DFT results

- Y6OsBr10 (P-1, No. 2): r2SCAN+rVV10 mean atoms-in-molecules (AIM) charge on Y 1.78 e, mean atoms-in-molecules (AIM) charge on Os -3.04 e, mean atoms-in-molecules (AIM) charge on Br -0.76 e
- Sc3NiIr2Sn3 (P-62m, No. 189): r²SCAN mean atoms-in-molecules (AIM) charge on Sc 1.59 e, mean atoms-in-molecules (AIM) charge on Ni -0.81 e, mean atoms-in-molecules (AIM) charge on Ir -1.83 e, mean atoms-in-molecules (AIM) charge on Sn -0.11 e
- V2WRh9 (P4/mmm, No. 123): r²SCAN mean atoms-in-molecules (AIM) charge on V 1.29 e, mean atoms-in-molecules (AIM) charge on W 1.14 e, mean atoms-in-molecules (AIM) charge on Rh -0.41 e
- YRh4Sn3 (R-3m, No. 166): r²SCAN mean atoms-in-molecules (AIM) charge on Y 1.72 e, mean atoms-in-molecules (AIM) charge on Rh -0.83 e, mean atoms-in-molecules (AIM) charge on Sn 0.53 e
- ScPa3N6 (Cmc2_1, No. 36): r²SCAN mean atoms-in-molecules (AIM) charge on Sc 1.87 e, mean atoms-in-molecules (AIM) charge on Pa 2.59 e, mean atoms-in-molecules (AIM) charge on N -1.61 e
- C13H13NO3 (P-1, No. 2): r2SCAN+rVV10 mean atoms-in-molecules (AIM) charge on C 0.31 e, mean atoms-in-molecules (AIM) charge on H 0.06 e, mean atoms-in-molecules (AIM) charge on O -1.19 e, mean atoms-in-molecules (AIM) charge on N -1.34 e
- Mg3Ir2In2 (R-3m, No. 166): r²SCAN mean atoms-in-molecules (AIM) charge on Mg 1.57 e, mean atoms-in-molecules (AIM) charge on Ir -2.47 e, mean atoms-in-molecules (AIM) charge on In 0.11 e
- Sr2CrN3 (P-1, No. 2): r²SCAN mean atoms-in-molecules (AIM) charge on Sr 1.50 e, mean atoms-in-molecules (AIM) charge on Cr 1.58 e, mean atoms-in-molecules (AIM) charge on N -1.53 e